Calculated properties

| Formula | Symmetry | Theory | Result |
|---|---|---|---|
| Mg2O5SnZn2 | R3m | MACE-MPA-0 (machine-learned potential) | lowest zone-center optical phonon frequency (negative if imaginary) 26.18 cm-1 |
| Cd3Mg3Se2Te4 | P3m1 | evGW@r2SCAN | theoretical bandgap 2.26 eV |